Computed values

Q: What does r2SCAN+rVV10 give for polar orthorhombic (Pca21) Hf0.5Zr0.5O2 with Cd on 9.38% of the cation sites and compensating vacancies on 4.69% of the O sites (stress-free, one quasi-random Zr15Hf14Cd3O61 cell) (remark: the polar phase is strongly distorted; a more distorted form of the stress-free polar phase is lower)?
A: The ECN(Cd) is 5.9, the average bond length of Cd is 2.297 Å, the ECN(Hf) is 6.5, the average bond length of Hf is 2.122 Å, the ECN(Zr) is 6.4 and the average bond length of Zr is 2.135 Å.

Task: estimate the r2SCAN+rVV10 result for Cd-substituted m-phase ZrO$_2$ (P21/c) with a Cd cation fraction of 6.25% and a compensating O-vacancy fraction of 3.12% (zero external stress, random alloy modelled by one Zr$_{30}$Cd$_2$O$_{62}$ SQS).
Answer: ECN(Cd) 5.8, average bond length of Cd 2.255 Å, ECN(Zr) 6.5, average bond length of Zr 2.136 Å, ECN(O) 3.4 and average bond length of O 2.142 Å

Q: What does r2SCAN+rVV10 give for antipolar orthorhombic (Pbca) HfO2 with Cd on 9.38% of the cation sites and compensating vacancies on 4.69% of the O sites (stress-free, one quasi-random Hf29Cd3O61 cell)?
A: The ECN(Cd) is 5.8, the average bond length of Cd is 2.290 Å, the ECN(Hf) is 6.6, the average bond length of Hf is 2.126 Å, the ECN(O) is 3.4 and the average bond length of O is 2.134 Å.

Q: What does r2SCAN+rVV10 give for monoclinic (P21/c) ZrO2 with Cd on 3.12% of the cation sites and compensating vacancies on 1.56% of the O sites (stress-free, one quasi-random Zr31CdO63 cell)?
A: The ECN(Cd) is 5.7, the average bond length of Cd is 2.256 Å, the ECN(Zr) is 6.6, the average bond length of Zr is 2.139 Å, the ECN(O) is 3.4 and the average bond length of O is 2.142 Å.